Calculations on Hf(In)–N(O) in bixbyite indium oxide [Ia-3] (q = 0, point group C1) with r²SCAN yield a d(N–Hf) at the defect of 2.070 Å and a net spin magnetic moment of 0 Bohr magnetons.